DFT results

## Ga4 Sc1 (Imma)
DFT-r2SCAN results
ε$_{1}$ at 633 nm: -19
optical dielectric constant (imaginary part, 633 nm): 39

## Al2 Pd5 Pt1 (Pbam)
DFT-r2SCAN results
ε$_{1}$ at 633 nm: 0.05
optical dielectric constant (imaginary part, 633 nm): 32